## Co$_{2}$PtNi [Pmma], under an applied pressure of 2 GPa
PBEsol results
DOS near E$_{F}$ (about ±0.2 eV): 1.093 states/eV per atom
spin polarization P close to the Fermi level: -50.44 %
largest local spin magnetic moment μ$_{spin}$: 1.710 Bohr magnetons

## antiperovskite La$_{3}$InN [Pm$\bar{3}$m], (001)-plane biaxial strain: +1.5%
AM05 results
DOS near E$_{F}$ (about ±0.2 eV): 0.525 states/eV per atom
E$_{strain}$: 5.711 meV atom⁻¹
average in-plane stress (tensile positive): 2.263 GPa

## La4ScSbSe2 [P2/m]
HSE06 results
DOS near E$_{F}$ (about ±0.2 eV): 0.531 states/eV per atom

## MnFeCo3PtNi2 [P2/m], +3.6% biaxial strain in the (001) plane
rVV10 results
DOS near E$_{F}$ (about ±0.2 eV): 1.111 states/eV per atom
spin polarization P close to the Fermi level: -25.56 %
largest local spin magnetic moment μ$_{spin}$: 3.033 Bohr magnetons

## Zn3MgO [Pm-3m]
r2SCAN+rVV10 results
DOS near E$_{F}$ (about ±0.2 eV): 0.298 states/eV per atom

## CuHfF6 [R-3]
TM results
DOS near E$_{F}$ (about ±0.2 eV): 0.551 states/eV per atom
spin polarization P close to the Fermi level: -100 %
largest local spin magnetic moment μ$_{spin}$: 0.807 Bohr magnetons

## RhCo$_{6}$Pt [P4/mmm], (100)-plane biaxial strain: -4.5%
r2SCAN-L results
DOS near E$_{F}$ (about ±0.2 eV): 1.045 states/eV per atom
spin polarization P close to the Fermi level: -62.29 %
largest local spin magnetic moment μ$_{spin}$: 1.792 Bohr magnetons

## Zr7Mn2 [C2/m], on the lattice of Ti7Mn2
PBEsol results
DOS near E$_{F}$ (about ±0.2 eV): 0.879 states/eV per atom

## Y$_{5}$AgIn$_{4}$ [P4/mmm]
PBEsol results
DOS near E$_{F}$ (about ±0.2 eV): 0.703 states/eV per atom

## Au$_{3}$Cu [Pm$\bar{3}$m], (110)-plane biaxial strain: +1%
LDA results
remark: doubtful
DOS near E$_{F}$ (about ±0.2 eV): 0.325 states/eV per atom
mean Fermi speed: 8.328 10⁵ m/s

## InGaAsSb [P4/mmm], under an applied pressure of 1 GPa
r²SCAN results
DOS near E$_{F}$ (about ±0.2 eV): 0.534 states/eV per atom
mean Fermi speed: 8.291 10⁵ m/s

## Mg$_{2}$ScWO$_{6}$ [R3]
mBEEF results
DOS near E$_{F}$ (about ±0.2 eV): 0.713 states/eV per atom

## VMo$_{3}$ [Fm$\bar{3}$m], under an applied pressure of 2.5 GPa
PBEsol results
DOS near E$_{F}$ (about ±0.2 eV): 0.529 states/eV per atom
mean Fermi speed: 6.475 10⁵ m/s

## Au$_{4}$AgAl [C2/m]
r²SCAN results
DOS near E$_{F}$ (about ±0.2 eV): 0.284 states/eV per atom

## Hf$_{5}$Cd$_{4}$Al [P4/mmm], (001)-plane biaxial strain: +0.5%
PBEsol results
DOS near E$_{F}$ (about ±0.2 eV): 0.882 states/eV per atom
E$_{strain}$: 0.286 meV atom⁻¹
average in-plane stress (tensile positive): 0.506 GPa

## IrSi$_{2}$ [C2/m]
TM results
DOS near E$_{F}$ (about ±0.2 eV): 0.301 states/eV per atom